formula  symmetry  case  method  remark  substitution energy [eV]
θ-TaN  No. 187  C replacing N (CN), 1-in-18 replacement  DFT-PBEsol  -  1.87
TaSiC2  P63mc  Cr substituting for Ta, 1 in 8  DFT-PBEsol  doubtful: it includes the strain energy of another functional's geometry  0.80
Zn₃In₂Te₆  No. 156  Hg replacing In (HgIn) (4-fold site), 1-in-6 replacement  rVV10  -  0.46
HgZn₄Te₅  No. 82  Cd replacing Hg (CdHg), 1-in-4 replacement  DFT (LDA)  doubtful: it includes the strain energy of another functional's geometry  -0.23